Calculated properties

## ordered Hf0.5Zr0.5O2 (Cmmm), point defect Pd_Hf
r2SCAN meta-GGA results
remark: the spin is unsure
unpaired-spin count for q = 0: 0.0
unpaired-spin count for q = -1: 1
unpaired-spin count for q = -2: 2
unpaired-spin count for q = -3: 1
unpaired-spin count for q = -4: 0.0
μ_Pd in the PAW sphere at defect charge state q = -1: 0.63 Bohr magnetons

## Ga3AlP4 (P-43m), Ta on Ga's site, an ordered alloy
r2SCAN meta-GGA results
remark: the spin is unsure
unpaired-spin count for q = +2: 0.0
unpaired-spin count for q = +1: 1
unpaired-spin count for q = 0: 2
μ_Ta in the PAW sphere at defect charge state q = +1: 0.59 Bohr magnetons
μ_Ta in the PAW sphere at defect charge state q = 0: 1.12 Bohr magnetons

## ordered AlSb0.5As0.5 (P-4m2), point defect Zr_Al, alloy with ordered site occupancies
r²SCAN+rVV10 results
unpaired-spin count for q = +1: 0.0
unpaired-spin count for q = 0: 1

## ordered Mg0.125Zn0.875Se (F-43m), point defect Pt_i, alloy with ordered site occupancies
r2SCAN meta-GGA results
remark: the spin is unsure; a lower state may be missing
unpaired-spin count for q = +1: 1
unpaired-spin count for q = 0: 0.0
μ_Pt in the PAW sphere at defect charge state q = +1: 0.35 Bohr magnetons

## ordered Mg0.5Zn0.5Se (P-4m2), point defect Ta_Mg, alloy with ordered site occupancies
r²SCAN+rVV10 results
remark: the spin is unsure
unpaired-spin count for q = +3: 0.0
unpaired-spin count for q = +2: 1
unpaired-spin count for q = +1: 2
unpaired-spin count for q = 0: 3
unpaired-spin count for q = -1: 2
μ_Ta in the PAW sphere at defect charge state q = +2: 0.68 Bohr magnetons

## ZrSiO4 (I41/amd), Rh on Zr's site
r2SCAN meta-GGA results
remark: the spin is unsure
unpaired-spin count for q = +2: 3
unpaired-spin count for q = +1: 2
unpaired-spin count for q = 0: 1
unpaired-spin count for q = -1: 0.0
unpaired-spin count for q = -3: 0.0
unpaired-spin count for q = -4: 1

## silicon carbodiimide nitride (Aea2), point defect Mo_C
r2SCAN meta-GGA results
remark: the spin is unsure
unpaired-spin count for q = +2: 0.0
unpaired-spin count for q = +1: 1
unpaired-spin count for q = 0: 2
unpaired-spin count for q = -1: 1
unpaired-spin count for q = -2: 0.0
unpaired-spin count for q = -3: 1

## GaAlSb2 (P-4m2), Ag on Al's site, an ordered alloy
r²SCAN+rVV10 results
remark: the spin is unsure
unpaired-spin count for q = -1: 1
unpaired-spin count for q = -2: 0.0
μ_Ag in the PAW sphere at defect charge state q = -1: 0.06 Bohr magnetons

## ferroelectric LiNbO3 (R3c), vanadium (V, which isn't a vacancy) on Li's site
r2SCAN meta-GGA results
unpaired-spin count for q = +4: 0.0
unpaired-spin count for q = +3: 1
unpaired-spin count for q = +2: 2
unpaired-spin count for q = +1: 3
unpaired-spin count for q = 0: 2

## cubic aluminium phosphide, point defect Mn_i
r2SCAN meta-GGA results
remark: a lower state may be missing
unpaired-spin count for q = +2: 5
unpaired-spin count for q = +1: 4
unpaired-spin count for q = 0: 3
μ_Mn in the PAW sphere at defect charge state q = +2: 3.94 Bohr magnetons
μ_Mn in the PAW sphere at defect charge state q = +1: 3.47 Bohr magnetons
μ_Mn in the PAW sphere at defect charge state q = 0: 2.97 Bohr magnetons